Computed values

* Sc3Sn (#221), in the unit cell of Ti3Sn: MACE-MPA-0 (machine-learned potential) B_0 151 GPa